DFT results

[HSE06+D3] SiGeS2Se2 (P21): formation energy referenced to the P21/c phases of SiSSe and GeSSe = -0.801 meV atom⁻¹